First-principles data

HSE06 ΔSCF run on In-terminated InP(001)/Al2O3 heterostructure, P atom (bonded to 1 P at 2.16 Å and 3 In at 2.48 to 2.70 Å; bonded to the added P; 2.4 Å into the InP from the interface) at P on In's site (charge +2; 0.4 Å into the InP from the interface) in a stack (remark: atoms' shifts narrowly missed their lab check; one small model of the interface; includes a wider rearrangement of the stack; atoms move off their sites) finished: P 2p binding energy shift referenced to the average in the interior of defect-free InP = 1.23 eV